Calculated properties

| crystal | system | theory | remark | (+6/+5) charge transition level above the VBM of amorphous In2O3 [eV] |
|---|---|---|---|---|
| an O vacancy with 2 N in place of 2 O beside it near the interface of amorphous HfO2 on amorphous In2O3 | 5.4 Å into the amorphous HfO2 from interface 1 | TASK | one site in one model; one charge is only metastable; involves a charge at which two N have bonded as N2 or its anion; the defect moves or rebonds away from this site; includes a wider rearrangement of the stack; an unsure charge correction; the same calculation in HSE06 missed its lab check | 2.17 |